Computed values

Task: estimate the r2SCAN result for a neutral vacancy on the carbon sublattice in triclinic Hf$_{2}$TiNb$_{4}$C$_{5}$ (space group P$\bar{1}$).
Answer: change in net spin moment caused by a single vacancy 0.00 μ_B

Task: estimate the r2SCAN result for a neutral vacancy on the oxygen sublattice in triclinic Cu$_{13}$Ta$_{3}$Nb$_{9}$O$_{36}$ (space group P1).
Answer: change in net spin moment caused by a single vacancy 0.47 μ_B

Task: estimate the r2SCAN result for a neutral Se vacancy in CaLu2HfSe6 (space group C2).
Answer: change in net spin moment caused by a single vacancy 0.00 μ_B

Q: What does r2SCAN give for a neutral vacancy on the antimony sublattice in hexagonal Zr$_{6}$RuSb$_{2}$ (space group P$\bar{6}$2m)?
A: The change in net spin moment caused by a single vacancy is 0.00 μ_B.

Task: estimate the r2SCAN+rVV10 result for a neutral vacancy on the bismuth sublattice in rhombohedral BiInSe$_{3}$ (space group R3m).
Answer: change in net spin moment caused by a single vacancy 0.00 μ_B

Q: What does r2SCAN give for a neutral vacancy on the oxygen sublattice in hexagonal Al$_{4}$As$_{6}$O$_{21}$ (space group P$\bar{6}$2c)?
A: The change in net spin moment caused by a single vacancy is 0.00 μ_B.

Task: estimate the r2SCAN result for a neutral vacancy on the oxygen sublattice in trigonal CeSc$_{2}$In$_{9}$(BO$_{3}$)$_{12}$ (space group P312).
Answer: change in net spin moment caused by a single vacancy 0.00 μ_B

Q: What does r2SCAN give for a neutral vacancy on the cadmium sublattice in triclinic Cd$_{3}$Zn$_{7}$Al$_{4}$Se$_{15}$ (space group P1)?
A: The change in net spin moment caused by a single vacancy is 0.00 μ_B.

Q: What does r2SCAN give for a neutral vacancy on the cadmium sublattice in hexagonal La$_{23}$Pt$_{7}$Cd$_{4}$ (space group P6$_{3}$mc)?
A: The change in net spin moment caused by a single vacancy is 0.29 μ_B.

Q: What does r2SCAN give for a neutral vacancy on the nitrogen sublattice in trigonal Mg$_{3}$Be$_{12}$Al$_{2}$N$_{12}$ (space group P$\bar{3}$1m)?
A: The change in net spin moment caused by a single vacancy is 1 μ_B.

Task: estimate the r2SCAN result for a neutral vacancy on the gallium sublattice in tetragonal Hf$_{6}$IrGa$_{2}$ (space group I4/mcm).
Answer: change in net spin moment caused by a single vacancy 0.00 μ_B

Q: What does r2SCAN give for a neutral vacancy on the sulfur sublattice in rhombohedral NaBa$_{2}$SrCdAsS$_{3}$ (space group R3m)?
A: The change in net spin moment caused by a single vacancy is 0.00 μ_B.

Q: What does r2SCAN give for a neutral vacancy on the copper sublattice in monoclinic Sc$_{3}$Hf$_{2}$Pt$_{2}$Cu$_{3}$Sn$_{5}$ (space group C2)?
A: The change in net spin moment caused by a single vacancy is 0.00 μ_B.

Task: estimate the r2SCAN result for a neutral vacancy on the nitrogen sublattice in monoclinic Be$_{9}$C$_{3}$N$_{2}$ (space group P2/m).
Answer: change in net spin moment caused by a single vacancy 0.00 μ_B

Q: What does r2SCAN give for a neutral Fe vacancy in FeNiPt (space group Cmmm)?
A: The change in net spin moment caused by a single vacancy is -3 μ_B.

Task: estimate the r2SCAN result for a neutral vacancy on the nitrogen sublattice in triclinic BAs$_{3}$N (space group P1).
Answer: change in net spin moment caused by a single vacancy 0.00 μ_B